{"formula": "hydroxylated m-HfO2(-111) with terminal and bridging OH coverages of 2.3 and 2.3 nm⁻²", "case": "surface O atom (bonded to 2 H and Hf; donating an H bond to F; 0.5 Å above the adsorbate-free surface's top heavy atom) beside reacted HF (split into F (on Hf) and H (on O)), adsorbate coverage of 0.76 per nm²", "xc": "HSE06 ΔSCF on r2SCAN+rVV10 geometries", "remark": "its lab check passed, but had no case like this; other products may be lower", "O 1s XPS binding energy referred to the vacuum level of the surface before adsorption and calibrated to a single measured peak [eV]": 539.13, "O 1s core-level shift with respect to the substrate line [eV]": 3.93}
{"formula": "bare Mo(110)", "case": "O atom (in MoO2; bonded to Mo, and to 3 Mo of the surface) of the adsorbed product of the step MoO2Cl* → MoO2* + Cl* (earlier: MoO2Cl2 dissociates at its bond to Cl), coverage 0.89 per nm²", "xc": "r2SCAN ΔSCF on r2SCAN+rVV10 geometries", "remark": "its lab check passed, but had no case like this; the product may have lower forms", "oxygen 1s electron binding energy below the Fermi level after calibration against a single experimental peak [eV]": 530.85}
{"formula": "silanol-terminated SiO2 (α-cristobalite, (101) face) with 4.9 single ≡Si–OH sites per nm²", "case": "O atom (in C7H12NOZr; bonded to H and Zr; accepting an H bond from O, donating an H bond to O) of the adsorbed product of the step O-Zr(C5H5)(NMe2)2* + H2O → O-Zr(C5H5)(NMe2)(OH)* + HNMe2 (earlier: ZrCp(NMe2)3 binds at O-H and loses NMe2 as HNMe2), adsorbate coverage of 0.61 per nm²", "xc": "PBEsol ΔSCF on r2SCAN+rVV10 geometries", "remark": "its lab check passed, but had no case like this; the product may have lower forms", "O 1s XPS binding energy referred to the vacuum level of the surface before adsorption and calibrated to a single measured peak [eV]": 537.16, "O 1s core-level shift with respect to the substrate line [eV]": -0.78}
{"formula": "OH-terminated amorphous Al2O3 (7.2 OH nm⁻²)", "case": "O atom (bonded to 2 H, and to Al of the surface; donating an H bond to O) of intact adsorbed H2O, adsorbate coverage of 0.90 per nm²", "xc": "HSE06 ΔSCF on r2SCAN+rVV10 geometries", "remark": "one small patch, and a learned potential made the glass; the surface is metastable, as it has a lower form", "O 1s XPS binding energy referred to the vacuum level of the surface before adsorption and calibrated to a single measured peak [eV]": 538.20, "O 1s core-level shift with respect to the substrate line [eV]": 2.21}
{"formula": "amorphous HfO2 between TiN(001) electrodes", "case": "O atom (bonded to 3 Hf at 1.95 to 2.19 Å; 2.3 Å from the defect's centre; 3.9 Å into the amorphous HfO2 from the electrode's outer plane) at interstitial O (1.7 Å into the amorphous HfO2 from the electrode's outer plane) in a stack", "xc": "r2SCAN ΔSCF", "remark": "atoms' shifts narrowly missed their lab check; one small model of the interface; the stack has a lower, rebuilt form; includes a wider rearrangement of the stack; atoms move off their sites; the oxide's binding energies are probably too high", "O 1s CEBE (zero at EF, scale calibrated to one measured line) [eV]": 530.70}
{"formula": "OH-terminated amorphous InGaZnO4 (6.9 OH nm⁻²)", "case": "surface O atom (bonded to H and 2 Ga; 1.8 Å below the adsorbate-free surface's top heavy atom) beside reacted F2 (split into F (on Ga and Zn) and F (on Ga)), adsorbate coverage of 0.86 per nm²", "xc": "r2SCAN ΔSCF on r2SCAN+rVV10 geometries", "remark": "its lab check passed, but had no case like this; one small patch, and a learned potential made the glass; the surface is metastable, as it has a lower form; other products may be lower", "O 1s XPS binding energy referred to the vacuum level of the surface before adsorption and calibrated to a single measured peak [eV]": 536.21, "O 1s core-level shift with respect to the substrate line [eV]": 1.66, "O 1s core-level shift excluding final-state screening, relative to the same line of the substrate [eV]": 0.47, "final-state contribution to the O 1s core-level shift relative to the substrate peak [eV]": 1.19}